Crystal; Symmetry; Case; Method; Remark; Result
hexagonal Mn3Ge; -; +2.4% biaxial strain in the (11-20) plane, other dimensions held; PBEsol; -; wavenumber of the lowest-lying optical phonon at the Brillouin zone centre (negative if imaginary) 116.7 cm^-1
mohite (dicopper tin trisulfide); -; at 9 GPa; r²SCAN; -; wavenumber of the lowest-lying optical phonon at the Brillouin zone centre (negative if imaginary) 45.24 cm^-1
ordered BeHg0.5Zn0.5Te2; Cm; -; r²SCAN; -; wavenumber of the lowest-lying optical phonon at the Brillouin zone centre (negative if imaginary) 27.01 cm^-1
Al3PtPd2; P4/mmm; -; PBEsol; -; wavenumber of the lowest-lying optical phonon at the Brillouin zone centre (negative if imaginary) 70.56 cm^-1
GeO2; Ibam; at 6 GPa; PBEsol+D3(BJ); -; wavenumber of the lowest-lying optical phonon at the Brillouin zone centre (negative if imaginary) 141.0 cm^-1
RhFr2F5; P4/mmm; -; PBEsol; -; wavenumber of the lowest-lying optical phonon at the Brillouin zone centre (negative if imaginary) -105.4 cm^-1
Mo2BC (molybdenum borocarbide); Amm2; -; PBEsol; -; wavenumber of the lowest-lying optical phonon at the Brillouin zone centre (negative if imaginary) 207.5 cm^-1
BaPdCdGa; R3m; +2% uniaxial strain along [0001], other dimensions held; PBEsol; -; wavenumber of the lowest-lying optical phonon at the Brillouin zone centre (negative if imaginary) 61.22 cm^-1
white tin (tin); -; -; MACE-MPA-0 (machine-learned potential); -; wavenumber of the lowest-lying optical phonon at the Brillouin zone centre (negative if imaginary) 47.76 cm^-1
LiGaTe2 (lithium gallium telluride); R-3m; -; PET-MAD-S 1.6 (machine-learned potential); -; wavenumber of the lowest-lying optical phonon at the Brillouin zone centre (negative if imaginary) 44.63 cm^-1
SnHfSe2Te2; C2/m; -; PET-MAD-S 1.6 (machine-learned potential); doubtful: it relaxed to a cell whose proportions differ from the given one's by over 8%; wavenumber of the lowest-lying optical phonon at the Brillouin zone centre (negative if imaginary) 41.96 cm^-1
Cs3RbAs4H4; P1; at 1 GPa; HSE06; -; wavenumber of the lowest-lying optical phonon at the Brillouin zone centre (negative if imaginary) 37.85 cm^-1
SrPbF6 (strontium hexafluoroplumbate); R-3; +2.25% shear strain between [1-100] and [11-20]; PBEsol; -; "wavenumber of the lowest-lying optical phonon at the Brillouin zone centre (negative if imaginary) 31.43 cm^-1; average electronic part of the relative permittivity 2.060; static refractive index n(0) averaged over directions 1.435"
Cd2SnTl2Te4; C2/m; -; PET-OMAD-S (machine-learned potential); -; wavenumber of the lowest-lying optical phonon at the Brillouin zone centre (negative if imaginary) 30.29 cm^-1
WZrSe3Te; P3m1; -; rVV10; -; wavenumber of the lowest-lying optical phonon at the Brillouin zone centre (negative if imaginary) 26.57 cm^-1
Al2Se2Te; I41md; -1.5% uniaxial strain along [100]; r²SCAN; -; "wavenumber of the lowest-lying optical phonon at the Brillouin zone centre (negative if imaginary) 50.42 cm^-1; average electronic part of the relative permittivity 5.365; static refractive index n(0) averaged over directions 2.316"